Calculated properties

* amorphous As2Se3, reaction As-Se + H2O → As-OH + H-Se of one molecule with one As-Se bond, at one 2.5 Å bond picked as typical, with the attacked As bonded to 3 Se, and the leaving Se to 2 As at an angle of 88° to the bond, in the product: r2SCAN+rVV10 (remark: a learned potential made the glass; the attacked bond doesn't fully break) distance between the attacked As and the leaving Se 2.84 Å, distance between the attacked As and the O of the molecule 1.80 Å, distance d(O–H) between the molecule's O and the H being transferred 2.74 Å, r(leaving Se···transferred H) 1.51 Å